{"formula": "C14 Laves phase ZrRu₂(101̄0) surface", "case": "4.4 Å film", "xc": "r2SCAN meta-GGA", "remark": "doubtful: it includes the strain energy of another functional's geometry", "surface energy [J/m²]": 2.53}
{"formula": "α-cristobalite SiO2", "sg": "P41212", "case": "(001) surface, 8.9 Å film", "experiment": "SiO2 (amorphous): mean surface energy = 0.259 J/m² (296 K, surface in air, HF solution calorimetry)", "xc": "SevenNet-l3i5 (machine-learned potential)", "surface energy [J/m²]": 1.91}